Formula & Symmetry & Functional & Result & lab value \\
\hline
magnesium aluminum oxide (MgAl$_2$O$_4$) & R3m, no. 160 & r2SCAN meta-GGA & volumetric mass density 3.60 g/cm3; cohesive energy 6.10 eV/atom & MgAl2O4 (Fd-3m): density = 3.6 g/cm³, cohesive energy = 6.101 eV per atom \\
ThTaN3 & Pnma & r2SCAN meta-GGA & volumetric mass density 11.54 g/cm3; cohesive energy 7.36 eV/atom & - \\
LiMnO(SO4) & Cc & r2SCAN meta-GGA & volumetric mass density 3.27 g/cm3; formation energy with respect to competing phases 63 meV per atom; cohesive energy 4.60 eV/atom & - \\
LuIr$_2$ & I4/mmm, no. 139 & DFT (PBE) & volumetric mass density 16.61 g/cm3; formation energy with respect to competing phases 644 meV per atom; cohesive energy 6.45 eV/atom; DOS at the Fermi level 1.46 per eV per atom & - \\
Ni$_6$Ge$_2$C & P$\bar{6}$2m, no. 189 & r2SCAN meta-GGA & volumetric mass density 8.92 g/cm3; cohesive energy 4.89 eV/atom; DOS at the Fermi level 0.288 per eV per atom & - \\
BeCN$_2$ & Cmc2$_1$, no. 36 & r2SCAN meta-GGA & volumetric mass density 2.70 g/cm3; formation energy with respect to competing phases -82 meV per atom; cohesive energy 5.84 eV/atom & - \\
YBO3 & P21/c & DFT (PBE) & volumetric mass density 4.56 g/cm3; formation energy with respect to competing phases 108 meV per atom; cohesive energy 6.97 eV/atom & - \\
ZrTiSe$_2$ & P$\bar{6}$m2, no. 187 & r2SCAN meta-GGA & volumetric mass density 6.61 g/cm3; formation energy with respect to competing phases 12 meV per atom; cohesive energy 5.26 eV/atom; DOS at the Fermi level 0.12 per eV per atom & - \\